{"compound": "Mo2TeSe3", "space_group": "P3m1", "method": "HSE06+D3", "total magnetic moment per atom [μB/atom]": 0.00}
{"compound": "thallium barium telluride (Tl2BaTe2)", "space_group": "No. 166", "method": "optB86b-vdW", "total magnetic moment per atom [μB/atom]": 0.00}
{"compound": "Na-Au-Zn compound Na2Au3Zn", "space_group": "No. 166", "method": "r2SCAN+rVV10", "total magnetic moment per atom [μB/atom]": 0.00}
{"compound": "chromium monoarsenide (CrAs)", "space_group": "No. 194", "measured": "CrAs (zincblende, F-43m): saturation moment per atom = 1.5 μB (film, 300 K, epitaxial on GaAs(001), field in plane, SQUID magnetometry)", "method": "r2SCAN+rVV10", "total magnetic moment per atom [μB/atom]": 0.00}